Simulation summary

formula; space group; method; bulk modulus B0 [GPa]
Pt₄Mo₅; I4/mmm, No. 139; DFT-r2SCAN; 278